Computed values

Q: What does r²SCAN+rVV10 give for platinum indium chloride (PtIn2Cl6) (space group Fm-3m)?
A: The total magnetic moment per atom is 0.0 μB per atom.

Q: What does r²SCAN+U give for magnesium cobalt manganese oxide (MgCo2MnO4) (space group P2)?
A: The total magnetic moment per atom is 0.4 μB per atom.

Q: What does r²SCAN give for sodium tin fluoride (Na3SnF5) (space group P2/m)?
A: The total magnetic moment per atom is 0.0 μB per atom.

Q: What does r²SCAN give for Ni4BH3 (space group C2/m)?
A: The total magnetic moment per atom is 0.0 μB per atom.